First-principles data

With HSE06, we obtain for HfIr2Ga (space group I4/mmm) a density of states within about 0.2 eV of the Fermi energy of 0.173 states/eV per atom and an average band velocity magnitude at EF of 10.85 10⁵ m/s. Calculations on Al3BAs2P2 (space group Fmm2) with HISS yield a V/N of 19 Å³ per atom. With MACE-MPA-0+D3(BJ) (machine-learned potential), we obtain for LiAgIn2Se3S (space group P1) a transverse sound velocity vt of the polycrystalline aggregate of 1.616 km/s and an elastic Debye temperature θD of 183.7 K. Calculations on Na4RaP2 (space group R-3m) (-1% uniaxial strain along [1-100]) with HSE06 yield a V/N of 26 Å³ per atom. Calculations on wurtzite cadmium sulfide (space group P63mc) (-2% uniaxial strain along [11-20]) with r2SCAN yield a strain averaged over the two transverse directions of 0.718 %. Calculations on HfNiSi (space group P4/nmm) with PET-OMat-S (machine-learned potential) yield a G_VRH of 86.26 GPa, a Young's modulus (Voigt–Reuss–Hill average) of 220.3 GPa, a C11 of 233.1 GPa, a C12 of 107.1 GPa, a C13 of 133.8 GPa and a C33 of 278.4 GPa. With CAM-B3LYP, we obtain for HfZr2SiO8 (space group I-42m) (at 5 GPa) a theoretical min. direct gap of 9.560 eV. Calculations on Ti2In2N (space group R-3m) with r2SCAN+D3(BJ)-ATM yield a V/N of 16 Å³ per atom. With r2SCAN, we obtain for PdPt5Ag2 (space group Immm) (+0.8% uniaxial strain along [001]) an a-axis length of 5.519 Å, a cell length b of 5.536 Å, a length of lattice vector c of 8.177 Å, a crystallographic density Dx of 17.25 g/cm3, a mean nearest-neighbour distance of 2.759 Å and a shortest Ag–X distance (X in the first shell) of 2.759 Å. With r2SCAN+SOC, we obtain for TiWC (space group I41md) a theoretical E_gap of 0.0 eV. With AM05, we obtain for Pt2CuAl (space group P4/mmm) a ΔHf of -0.7 eV/atom. Calculations on ordered AlSb0.75As0.25 (space group R-3m) (at 6 GPa) with AM05 yield a V/N of 20 Å³ per atom. With LDA, we obtain for BaLa3Al8 (space group P3m1) (remark: doubtful: it includes the strain energy of another functional's geometry) a ΔHf of -0.4 eV/atom. Calculations on ordered Hf0.5Zr0.5O2 (space group P2/c) with r2SCAN yield an a-axis length of 5.662 Å, a cell length b of 5.662 Å, a length of lattice vector c of 6.016 Å, a crystallographic density Dx of 6.512 g/cm3, a mean nearest-neighbour distance of 2.062 Å and a conventional unit cell angle β of 118.0 °. Calculations on Mo3S2Se4 (space group P-3m1) with r2SCAN+rVV10 yield a V/N of 20 Å³ per atom. Calculations on InAl3P3Bi (space group P3m1) with PET-OMat-S (machine-learned potential) (remark: without LO-TO splitting) yield a maximum zone-center phonon frequency (no LO-TO splitting) of 416 cm^-1. Calculations on Hf2Ti2GeSi (space group P4mm) with MACE-MPA-0 (machine-learned potential) yield a G_VRH of 72.28 GPa, a Young's modulus (Voigt–Reuss–Hill average) of 186.9 GPa, a C11 of 181.6 GPa, a C12 of 129.1 GPa, a C13 of 112.2 GPa and a C33 of 309.9 GPa. Calculations on BaZnO2 (space group Cmcm) (+3% biaxial strain in the (010) plane) with r2SCAN yield a total energy per atom referenced to zero strain of 13.98 meV atom⁻¹ and a half-trace of the in-plane stress tensor (compression negative) of 4.832 GPa. Calculations on TiMoCo6 (space group P4/mmm) with PBEsol yield a crystallographic density Dx of 9.361 g/cm3, a mean nearest-neighbour distance of 2.488 Å, an a-axis length of 3.534 Å, a length of lattice vector c of 7.064 Å and a mean bond length between the Co site and its 12 nearest neighbours of 2.499 Å. Calculations on Zr4Nb3 (space group I4/mmm) with HSE06 (remark: without LO-TO splitting) yield a maximum zone-center phonon frequency (no LO-TO splitting) of 175 cm^-1. Calculations on L12 Cu3Al with PBEsol yield a V/N of 12 Å³ per atom. Calculations on NaInCl4 (sodium tetrachloroindate) (space group I-4) with PBEsol yield an average high-frequency dielectric constant of 2.430, a long-wavelength index of refraction (isotropic average) of 1.559 and a refractive index difference ne − no of -0.022. With HISS, we obtain for IrRh7 (space group Fm-3m) (remark: without LO-TO splitting) a maximum zone-center phonon frequency (no LO-TO splitting) of 252 cm^-1. With PET-OMat-S+D3(BJ) (machine-learned potential), we obtain for ordered In0.5Ga0.5SeI (space group Cm) a ΔHf of -0.6 eV/atom. Calculations on AgCu2I4 (space group P-42m) (+2.4% biaxial strain in the (001) plane) with r2SCAN yield an a-axis length of 6.130 Å, a length of lattice vector c of 6.140 Å, a crystallographic density Dx of 5.344 g/cm3, a mean nearest-neighbour distance of 2.633 Å, a shortest Ag–X distance (X in the first shell) of 2.795 Å and a first-shell Ag bond distance (max.) of 2.795 Å. Calculations on WO2 (tungsten dioxide) (space group P21/c) with HSE06 (remark: doubtful) yield a theoretical E_gap of 0.5 eV. Calculations on L12 Ni3Sn (space group Pm-3m) with r2SCAN+SOC yield a density of states within about 0.2 eV of the Fermi energy of 0.668 states/eV per atom and an average band velocity magnitude at EF of 1.482 10⁵ m/s. With EAM (force field), we obtain for WCuAl4 (space group P4/mmm) (remark: doubtful: it relaxed to a cell whose proportions differ from the given one's by over 8%; without LO-TO splitting) a maximum zone-center phonon frequency (no LO-TO splitting) of 278 cm^-1. With WC, we obtain for ordered In0.5Al0.5N (space group R-3m) (+3.6% biaxial strain in the (0001) plane) a theoretical min. direct gap of 1.655 eV. Experiment gives In0.5Al0.5N (alloy, wurtzite, P63mc) an optical gap of 2.56 eV (film, sputtered on sapphire, degenerate n-type 10^20-10^21 cm-3, Burstein-Moss shifted). With LDA, we obtain for AgCuBr6 (space group R-3) a C33 of 44.17 GPa, a C44 of 3.29 GPa, an isotropic Poisson ratio (VRH) of 0.439, a polycrystalline longitudinal sound velocity of 2.522 km/s, a transverse sound velocity vt of the polycrystalline aggregate of 0.833 km/s and an elastic Debye temperature θD of 97.25 K. With PET-OMat-S (machine-learned potential), we obtain for PtZn2Si (space group P63/mmc) a bulk modulus B0 of 128 GPa. With r2SCAN, we obtain for LaRh2Pt3 (space group Cmmm) a V/N of 18 Å³ per atom.